{"compound": "Ag3Sc (112) surface", "space_group": "No. 139", "method": "DFT-r2SCAN", "work function φ [eV]": 4.1}